Computed values

formula, symmetry, system, theory, result
ZrTe2, R-3m, "+1% biaxial strain in the (0001) plane, other dimensions held", r2SCAN+rVV10, average DOS within approximately ±0.2 eV of the Fermi level 0.185 states/eV per atom; avg. Fermi velocity vF 3.890 10⁵ m/s; energy relative to the unstrained structure 1.800 meV per atom; direction-averaged in-plane stress σip (positive for tension) 0.902 GPa
barium iridium oxide Ba2IrO4, "I4/mmm, no. 139", +1.2% shear strain between [100] and [001], HSE, average DOS within approximately ±0.2 eV of the Fermi level 0.394 states/eV per atom; energy relative to the unstrained structure 0.304 meV per atom; shear stress component 0.549 GPa